Computed values

ordered W0.75Mo0.25Te2 in Pm, +1.5% uniaxial deformation along [001]
functional: PBE+D3(BJ)
average volume per atom: 25 Å3/atom

ordered ZnSe0.25S0.75 in P-43m
functional: PBEsol
average volume per atom: 20 Å3/atom

RuNi3N in C2/m
functional: PBE
average volume per atom: 11 Å3/atom

Al6N5As in Cm
functional: PBE
average volume per atom: 12 Å3/atom